DFT results

We ran PBEsol ΔSCF on r2SCAN+rVV10 geometries on a surface W atom (bonded to 10 W, and to C and Co of the adsorbate; level with the adsorbate-free surface's top heavy atom) beside the adsorbed product of the step CCTBA → CO* + C11H10Co2O5* (CCTBA dissociates at its Co-C bond) on bare W(110) surface (adsorbed at a surface density of 0.88 × 10¹⁴ per cm²) (remark: its lab check passed, but had no case like this; the product may have lower forms) and found that its W 4f7/2 binding energy (referenced to the Fermi level, calibrated to one measured line) is 31.18 eV and its ΔE$_{B}$(W 4f7/2) relative to the substrate line is -0.21 eV.